Calculated properties

The etch step (*O)3SiF + HF(g) + H2O(g) → (*O)2SiF2 + *OH + H2O(g) (HF breaking the Si-O back bond, with H2O as the proton's relay) on (101) surface of α-cristobalite SiO2 with 4.9 fluorine atoms per square nanometer (1.63 nm² cell) was studied in HSE06-D3(BJ)//r2SCAN+rVV10 (remark: not checked against measurements; a better way to the gas may need less), where its desorption energy E_des of the volatile product equals 0.59 eV.
The etch step *OH + *OH → *O + H2O(g) (H2O forming from OH and a neighbouring OH; once the site has reacted with 2 HBr) on a-HfO2 surface, no adsorbates (1.19 nm² cell) was studied in r2SCAN+rVV10 (remark: not checked against measurements; one patch of a glass that a learned potential made), where its desorption energy of the product molecule equals 1.19 eV.
The etch step (*N)3Si(NH2) + HF(g) + HF(g) → (*N)2SiF(NH2) + *NH + HF(g) (HF breaking the Si-N back bond, with a second HF as the proton's relay) on β-Si3N4(10-10) with a mixed termination of 4.5 NH2 nm⁻² and 4.5 NH nm⁻² (1.32 nm² cell) was studied in r2SCAN+rVV10 (remark: not checked against measurements; a better way to the gas may need less), where its desorption energy E_des of the volatile product equals 0.96 eV.
The reaction GeH4(g) + Cl* → GeH3* + HCl(g) (exchange with a surface group; the two bonds swap partners) at a surface Ge atom next to Ge on Cl-covered Si(001)-2×1 (2.36 nm² cell) was studied in r2SCAN+rVV10 (remark: not checked against measurements; includes a rearrangement after desorption), where its desorption energy E_des (gaseous product) equals -0.13 eV.
Within RPBE//r2SCAN+rVV10, the etch step (*Si)SiCl3 + Cl(g) → *Si• + SiCl4(g) (Cl• breaking the last Si-Si back bond; once the site has reacted with 2 Cl2) on Si(100)-(2×1):Cl with one Cl on each dimer atom (1.18 nm² cell) (remark: not checked against measurements; includes the strain of a crowded layer; its electronic state is in doubt) is found to have a desorption energy of the product molecule of -0.19 eV.